Calculated properties

Formula  System  Theory  Remark  Quadrupole coupling C_Q of ⁶⁷Zn [MHz]
amorphous InGaZnO4  Zn atom (bonded to 4 O; 2.46 Å from the defect) at interstitial H (charge +1; as a hydroxyl; nearest metals Zn at 2.3 Å, Zn at 2.5 Å, In at 2.5 Å, In at 2.6 Å and In at 2.8 Å)  HSE06 on r2SCAN geometries  such values missed their lab check; a learned potential made the glass  -23.5